## CoLaO₄Sr in I4mm, No. 107
r2SCAN+U results
shear modulus: 93 GPa
Young's modulus: 234 GPa

## Ba₃O₇Sr₄ in R-3m, No. 166
HSE06 results
calculated least direct gap: 4.05 eV